Calculated properties

| compound | symmetry | system | theory | density of states within about 0.4 eV of the Fermi energy [states/eV per atom] |
|---|---|---|---|---|
| orthorhombic Mg$_{5}$Zn$_{2}$In | No. 69 | tin-on-indium substitution (Sn$_{\mathrm{In}}$), 1 in 4 | N12 | 0.390 |